PBEsol ΔSCF on r2SCAN+rVV10 geometries gives a surface Hf atom (bonded to 3 O and 4 F, and to F of the adsorbate; 2.1 Å below the adsorbate-free surface's top heavy atom) beside intact adsorbed XeF2 on fluorinated m-HfO2(-111) slab with 18.3 F atoms per nm² of surface (at a coverage of 0.76/nm²) (remark: its lab check passed, but had no case like this; the surface is metastable, as it has a lower form; its calibration, in a metal, may not carry over; a bond of the surface opens; less sure for a transition metal in a compound) a Hf 4f7/2 core-level binding energy (CLBE, from the surface's pre-adsorption vacuum level, aligned to one measured peak) of 24.29 eV.